Formula, Space group, Case, Method, Remark, Result
Au6Ag5Sn, -, "slab model of the (010) surface, ~9 Å slab cut parallel to the {11-20} planes of the hexagonal parent structure", PBEsol, -, DOS within ~0.2 eV of EF 0.321 states/eV per atom
In2GaAlAs4, P3m1, "Mg substituting for In (site 1 of 2), 1 in 8", HSE06, -, calculated widest band gap in the vicinity of the Fermi level 0.716 eV; calculated occupied-unoccupied gap 0.000 eV
rhombohedral HfSeHBr, "R3m, #160", -, HSE06+D3(BJ), -, calculated bandgap energy 2.7 eV
trigonal BaTlO6I, "P312, #149", "neutral Tl interstitial (Tl_i), supercell of 27 atoms", DD-RSH-CAM, "doubtful: a hybrid seldom loses a moment, so this one has probably kept a false state from its start", calculated widest band gap in the vicinity of the Fermi level 1.645 eV; calculated occupied-unoccupied gap 0.000 eV; net spin magnetic moment per cell 0.000 Bohr magnetons; maximum local spin moment 0.002 Bohr magnetons
tetragonal Ti4IrCo, "P4/mmm, #123", -, r2SCAN, -, lattice parameter a 3.032 Å; c lattice constant 9.689 Å
NiAl2O4, I41/amd, "Ru substituting for Al, 1 in 8", LDA, doubtful: it includes the strain energy of another functional's geometry, energy of substitution 5.9 eV
LiHSe, Cc, "As substituting for Se, 1 in 24", r2SCAN, -, net spin magnetic moment per cell 1 Bohr magnetons
orthorhombic Rh6NiAl5(010) surface, "Cmmm, #65", 6.3 Å thick film, HSE06, -, total magnetic moment per atom 0.2 μB per atom